First-principles data

Q: What does r2SCAN meta-GGA give for Li2MgO2 in Ibca?
A: The bulk elastic modulus is 89 GPa.

Q: What does r2SCAN+rVV10 give for lithium silicide (Li5Si2) in R-3m, #166?
A: The bulk elastic modulus is 41 GPa.

Q: What does r2SCAN meta-GGA give for intermetallic CaMg2Pt in Pnma, #62?
A: The bulk elastic modulus is 60 GPa.

Task: estimate the r2SCAN meta-GGA result for calcium hafnium oxide (Ca4HfO4) in P4/nmm, #129.
Answer: bulk elastic modulus 114 GPa

Task: estimate the r2SCAN meta-GGA result for nickel copper beryllium silicide (Ni4Cu2Be3Si3) in P-3m1, #164.
Answer: bulk elastic modulus 199 GPa

Q: What does r2SCAN meta-GGA give for lithium titanium tantalum nitride (LiTiTa3N5) in Cmcm, #63?
A: The bulk elastic modulus is 294 GPa.

Q: What does r2SCAN+rVV10 give for rubidium mercury selenide (Rb2HgSe) in Fm-3m, #225?
A: The bulk elastic modulus is 20 GPa.

Task: estimate the r2SCAN+rVV10 result for magnesium hafnium oxide (Mg2HfO4) in P4122, #91.
Answer: bulk elastic modulus 150 GPa

Q: What does r2SCAN meta-GGA give for sudburyite (palladium antimonide)?
A: The bulk elastic modulus is 115 GPa.

Task: estimate the r2SCAN meta-GGA result for K3Ir6Ge5Si in Imm2.
Answer: bulk elastic modulus 60 GPa

Task: estimate the r2SCAN+rVV10 result for SiTe2 in R3.
Answer: bulk elastic modulus 17 GPa

Q: What does r2SCAN+U give for La2Cu2O5 in Pm?
A: The bulk elastic modulus is 104 GPa.

Task: estimate the DFT (PBEsol) result for tungsten rhenium carbide (WRe4C3) in P-6m2, #187.
Answer: bulk elastic modulus 424 GPa

Q: What does DFT (PBEsol) give for intermetallic La47RuAl16 in I4/mmm, #139?
A: The bulk elastic modulus is 43 GPa.

Q: What does r2SCAN+rVV10 give for Zn9Se8Cl2 in P42/nmc, #137?
A: The bulk elastic modulus is 49 GPa.

Task: estimate the r2SCAN meta-GGA result for intermetallic YCr4Ga8 in I4/mmm, #139.
Answer: bulk elastic modulus 82 GPa

Q: What does r2SCAN meta-GGA give for CaSiF6 in Pn-3?
A: The bulk elastic modulus is 17 GPa.

Q: What does r2SCAN meta-GGA give for Si4Te5Se3 in I-4?
A: The bulk elastic modulus is 3 GPa.

Q: What does r2SCAN+rVV10 give for Sb2P2TeO8(PO4)2(P2O7) in R-3, #148?
A: The bulk elastic modulus is 52 GPa.

Q: What does r2SCAN meta-GGA give for ordered Sc2AgGa0.5Al0.5 in P4/mmm, #123?
A: The bulk elastic modulus is 87 GPa.

Task: estimate the r2SCAN+rVV10 result for ordered RbCd0.5Zn0.5HTe in Pmc21, #26.
Answer: bulk elastic modulus 26 GPa

Task: estimate the r2SCAN meta-GGA result for intermetallic Fe6CoAu2 in Immm, #71.
Answer: bulk elastic modulus 168 GPa

Q: What does DFT (PBEsol) give for Bi2Zr6O15 in P-1?
A: The bulk elastic modulus is 117 GPa.

Q: What does r2SCAN meta-GGA give for bismuth copper iodide (BiCuI4) in P4122, #91?
A: The bulk elastic modulus is 18 GPa.